Formula; System; Method; Remark; Result
OH-terminated amorphous SiO2 (4.1 OH nm⁻²); "reaction O-[C5H13O2Si]* + HfCl4 → O-HfCl3* + [C5H13O2Si]Cl at a full inhibitor layer of trimethoxy(propyl)silane (bound by Si(nPr)(OMe)3 + H* → SiC5H13O2* + CH4O; 2.8 per nm²), supercell area 1.45 nm², p_gas = 10 Pa"; transition-state theory on r2SCAN+rVV10; "not checked against measurements; one patch of a glass that a learned potential made; the slab has a lower form; with estimated vibrations"; "log10 of the net rate per site in s⁻¹ at 150 °C, for this reaction in the absence of competing ones -23.4; log10 of the net rate per site in s⁻¹ at 250 °C, for this reaction in the absence of competing ones -19.4; log10 of the net rate per site in s⁻¹ at 350 °C, for this reaction in the absence of competing ones -16.6"
amorphous Si3N4 with 4.3 NH2 and 4.3 NH per nm²; "reaction Zr(NMe2)4 → ZrC8H24N4* (in which the surface's N-Si bond parts; Zr(NMe2)4 = tetrakis(dimethylamido)zirconium), 1.16 nm² cell, gas at 10 Pa"; transition-state theory on optB88-vdW//r2SCAN+rVV10; "r2SCAN+rVV10 missed its lab check on sticking probabilities; its edge-sharing tetrahedra may be unusually reactive; one patch of a glass that a learned potential made; other bonds change too; the slab has a lower form; with estimated vibrations"; "log10 of the net rate per site in s⁻¹ at 150 °C, for this reaction in the absence of competing ones -6.8; log10 of the net rate per site in s⁻¹ at 250 °C, for this reaction in the absence of competing ones -6.7; log10 of the net rate per site in s⁻¹ at 350 °C, for this reaction in the absence of competing ones -6.7; log10 of the net rate per site in s⁻¹ at 450 °C, for this reaction in the absence of competing ones -6.6"